DFT results

| Formula | Case | Method | Remark | Upper-bound log10 k(p→∞) at 200 °C, with k in s⁻¹ | Upper-bound log10 k(p→∞) at 300 °C, with k in s⁻¹ | Upper-bound log10 k(p→∞) at 400 °C, with k in s⁻¹ |
|---|---|---|---|---|---|---|
| gas-phase reaction RhCp(chd) → Rh(chd) + Cp | chd: 1,3-cyclohexadiene | a collision-limit estimate on PBE0-D3(BJ) | not checked against measurements; a structure keeps a stray imaginary mode | -27.5 | -19.0 | -13.1 |